Calculated properties

1. amorphous SiO2 with 4.1×10¹⁴ OH/cm², reaction O-H* + SiMe3(NEt2) → O-SiMe3* + HNEt2 (SiMe3(NEt2) = (diethylamino)trimethylsilane), A = 1.45 nm² per cell: ωB97M-V//r²SCAN+rVV10 (remark: r2SCAN+rVV10 missed its lab check on barriers; one patch of a glass that a learned potential made; the reference surface relaxed to a lower form; the slab has a lower form) apparent activation energy relative to the separated reactants -0.68 eV, largest barrier from a minimum on the path itself 0.54 eV